At the RPBE level, Zn grain-boundary diffusion in fcc Cu along the Σ5 (210)[001] symmetric tilt boundary (remark: the same calculation in r2SCAN missed its lab check; may depend on the cell's width) shows a migration barrier of the pair of substitutional Zn and a vacancy on Cu sites (along [001]) of 0.45 eV and a migration barrier of the Zn interstitial or interstitialcy (along [1-20]) of 0.78 eV.